Relaxed structures from a DFT study of MgZnO2 (Pmc21) with Sb on 3.12% of the Mg sites (6.6×10²⁰ cm⁻³); ordered alloy, periodic array of neutral dopants, at the undoped r2SCAN lattice

They can include metastable forms, forms that only their symmetry keeps from distorting, and reference structures, such as a clean host or a free molecule. Many lattices were held, and may come from another functional.

A doped cell (31 Mg, 64 O, 1 Sb and 32 Zn atoms), relaxed in r2SCAN on the undoped crystal's lattice:
128
Lattice="6.5291 0 10.3053 6.5291 0 -10.3053 6.5291 11.228 0" pbc="T T T"
Mg 9.792 4.665 -7.729
Zn 11.429 7.482 -7.705
Zn 8.159 1.886 -7.573
Mg 13.058 10.274 -7.597
O 6.529 0.921 -7.054
O 8.162 3.772 -7.119
O 9.797 6.529 -7.125
O 11.421 9.363 -7.118
Mg 9.768 0.933 -5.192
Zn 11.421 3.785 -5.203
Mg 9.802 6.565 -5.152
Mg 6.529 0.954 -5.076
Zn 8.167 3.761 -5.112
Mg 13.058 6.573 -5.139
Zn 11.418 9.349 -5.118
Zn 14.698 9.349 -5.118
O 4.891 1.862 -4.553
O 8.167 1.862 -4.553
O 8.174 7.46 -4.564
O 6.529 4.703 -4.531
O 9.799 4.708 -4.533
O 11.426 7.471 -4.547
O 9.788 10.312 -4.535
O 13.058 10.302 -4.532
Zn 11.366 1.893 -2.735
Zn 4.891 1.871 -2.557
Zn 8.167 1.871 -2.557
Mg 13.058 4.645 -2.594
Mg 6.529 4.662 -2.56
Mg 9.798 4.661 -2.568
Zn 8.172 7.471 -2.584
Zn 11.427 7.485 -2.556
Zn 14.689 7.485 -2.556
Mg 9.783 10.284 -2.563
Mg 13.058 10.265 -2.555
Mg 16.333 10.284 -2.563
O 6.529 0.916 -1.959
O 11.433 3.72 -1.979
O 4.891 3.754 -1.98
O 8.167 3.754 -1.98
O 6.529 6.542 -1.973
O 9.793 6.528 -1.955
O 13.058 6.509 -1.967
O 8.129 9.38 -1.995
O 11.415 9.374 -1.971
O 14.701 9.374 -1.971
O 3.233 0.935 -1.942
O 9.825 0.935 -1.942
Sb 13.058 0.957 -0.195
Mg 3.299 0.963 0.026
Mg 6.529 0.959 0.023
Mg 9.759 0.963 0.026
Zn 4.909 3.743 0.013
Zn 8.149 3.743 0.013
Zn 11.419 3.81 -0.011
Zn 14.698 3.81 -0.011
Mg 6.529 6.576 -0.007
Mg 9.785 6.572 0.009
Mg 13.058 6.572 -0.001
Mg 16.331 6.572 0.009
Zn 8.199 9.321 -0.029
Zn 17.918 9.321 -0.029
Zn 11.442 9.363 0.025
Zn 14.675 9.363 0.025
O 4.901 1.869 0.616
O 8.157 1.869 0.616
O 3.26 4.694 0.605
O 6.529 4.715 0.592
O 9.798 4.694 0.605
O 13.058 4.687 0.622
O 4.907 7.486 0.598
O 8.151 7.486 0.598
O 11.423 7.468 0.576
O 14.694 7.468 0.576
O 9.769 10.32 0.583
O 13.058 10.323 0.643
O 16.348 10.32 0.583
O 1.597 1.854 0.689
O 11.461 1.854 0.689
O 6.529 10.363 0.707
Zn 4.926 1.865 2.633
Zn 8.132 1.865 2.633
Mg 6.529 4.676 2.56
Mg 9.795 4.665 2.576
Mg 13.058 4.67 2.603
Zn 8.159 7.482 2.601
Zn 11.426 7.466 2.565
Zn 14.691 7.466 2.565
Mg 9.78 10.259 2.552
Mg 13.058 10.282 2.643
Mg 16.337 10.259 2.552
Zn 11.428 1.886 2.732
O 3.253 0.897 3.146
O 9.805 0.897 3.146
O 4.897 3.773 3.123
O 8.161 3.773 3.123
O 11.398 9.35 3.107
O 14.718 9.35 3.107
O 11.426 3.772 3.186
O 6.529 6.536 3.193
O 9.79 6.529 3.18
O 13.058 6.535 3.187
O 8.167 9.363 3.187
O 6.529 0.92 3.254
Mg 9.819 0.933 5.113
Zn 8.166 3.785 5.102
Zn 11.372 9.316 5.084
Zn 14.744 9.316 5.084
Zn 11.42 3.761 5.194
Mg 9.785 6.565 5.153
Mg 13.058 6.575 5.161
Mg 6.529 0.943 5.305
O 4.819 1.909 5.604
O 8.239 1.909 5.604
O 13.058 10.186 5.557
O 11.413 7.46 5.742
O 6.529 4.698 5.751
O 9.788 4.708 5.772
O 8.161 7.471 5.758
O 9.799 10.312 5.771
O 6.529 0.889 7.535
Mg 13.058 10.167 7.504
Zn 8.221 1.893 7.57
Mg 9.789 4.661 7.737
Zn 11.416 7.471 7.721
O 8.155 3.72 8.326
O 9.794 6.528 8.35
O 11.458 9.38 8.31
